Simulation summary

crystal & system & method & remark & Fermi contact coupling of 27Al at the atom carrying the most spin, charge state +1 [MHz] \\
\hline
an O vacancy near the interface of amorphous Al2O3 on β-Ga2O3(-201) & 3.7 Å into the amorphous Al2O3 from interface 1, at a site bonded to 3 Al & HSE06 & one site in one model; this method missed its lab check & 699.9 \\
oxygen vacancy near the a-HfO2/a-Al2O3 interface & 4.1 Å into the amorphous Al2O3 from interface 1, at a site bonded to 3 Al & HSE06 & one site in one model; this method missed its lab check & 501.8 \\